{"compound": "CuNi3O4", "space_group": "I4/mcm", "method": "r2SCAN+U", "largest atomic moment [μB]": 1.66, "magnetisation [T]": 0.00, "lead of parallel spins over the best other order [meV per magnetic atom]": -85}
{"compound": "Ti3MnB8", "space_group": "P6/mmm", "method": "DFT-r2SCAN", "largest atomic moment [μB]": 2.84, "magnetisation [T]": 0.00, "size of the spin polarisation at Fermi level [%]": 0.00, "lead of parallel spins over the best other order [meV per magnetic atom]": -6}
{"compound": "ZnMnS2", "space_group": "I-42d", "method": "DFT-HSE06", "largest atomic moment [μB]": 4.30, "magnetisation [T]": 0.00, "lead of parallel spins over the best other order [meV per magnetic atom]": -68}
{"compound": "Ba4Pb3Ti4Nb4O24", "space_group": "R-3m", "method": "DFT-r2SCAN", "remark": "the magnetic order is undecided", "largest atomic moment [μB]": 0.10, "magnetisation [T]": 0.00, "size of the spin polarisation at Fermi level [%]": 18, "lead of parallel spins over the best other order [meV per magnetic atom]": 0.0}
{"compound": "Hf5PtBi2", "space_group": "I4/mcm", "method": "r2SCAN+rVV10", "remark": "the magnetic order is undecided", "largest atomic moment [μB]": 0.12, "magnetisation [T]": 0.07, "size of the spin polarisation at Fermi level [%]": 17, "lead of parallel spins over the best other order [meV per magnetic atom]": 2}
{"compound": "KLiBa2Ir2O9", "space_group": "P63/mmc", "method": "DFT-HSE06", "largest atomic moment [μB]": 1.05, "magnetisation [T]": 0.00, "lead of parallel spins over the best other order [meV per magnetic atom]": -93}
{"compound": "LiFe2CrV2O8", "space_group": "Cm", "method": "r2SCAN+U", "largest atomic moment [μB]": 3.90, "magnetisation [T]": 0.00, "lead of parallel spins over the best other order [meV per magnetic atom]": -130}
{"compound": "Ba2Fe4OS5", "space_group": "Pmc21", "method": "DFT-r2SCAN", "largest atomic moment [μB]": 3.10, "magnetisation [T]": 0.00, "lead of parallel spins over the best other order [meV per magnetic atom]": -181.5}